ωB97M-V/SMD//B3LYP-D4 run on cleavage of the Ge–O bond by aqueous F⁻ in the Ge(OH)3-OGe(OH)3 cluster model of GeO2, no further explicit waters, etchant at 1 mol/L, associative path (remark: this method missed its lab check; the vibrations don't confirm a saddle; with so few waters the separated reactants lie too high, so the etchant seems too reactive) finished: electronic energy of the second transition state (Ge–O bond breaking) with respect to the isolated reactants = -50.7 kJ/mol
ωB97M-V/SMD//B3LYP-D4 run on the aqueous cleavage of the Ge-Ge bond of GeH(GeH3)(OH)-GeH3 (a cluster model of germanium) by F⁻ with NH4⁺, 3 further explicit waters, etchant at 1 mol/L, its parts already together, direct path with no adduct (remark: this method missed its lab check; no saddle was found, so a constrained structure stands in for it) finished: E_el(TS2, Ge–O forming) − E_el(separated reactants) = 63.1 kJ/mol